MACE-MPA-0 (machine-learned potential) gives MnCd3Se4 (P-42m) a volume of 29.1 Å³/atom.